[r²SCAN+U] CaCoO2 [I-42d]: volume = 12.9 Å³ per atom